First-principles data

Compound; Case; Theory; Remark; Result
bare copper (100) substrate; band of the antisymmetric C-H stretch of CH3 bonded to Si (6 modes per cell) at the reacting site after the step SiMe3(NMe2) → SiMe3* + NMe2*, cell area 1.0 nm²; DFT (PBEsol); "not checked against measurements; the product may have lower forms"; per-cell infrared absorption intensity for light polarized normal to the surface 13 km/mol
amorphous In-Ga-Zn-O (In:Ga:Zn = 3:1:2); "O atom (bonded to 1 In, 1 Ga and 1 Zn; 3.09 Å from the defect) at an O vacancy holding two H (charge 0; as two H on metals; the missing O was bonded to 2 In, 1 Ga and 1 Zn; nearest metals In at 2.0 Å, In at 2.2 Å, Ga at 2.3 Å, Zn at 2.8 Å and Ga at 3.3 Å)"; r2SCAN meta-GGA; "such values missed their lab check; a learned potential made the glass; includes a lasting rearrangement of the glass"; "C_Q(¹⁷O) 5.52 MHz; electric field gradient asymmetry parameter 0.25"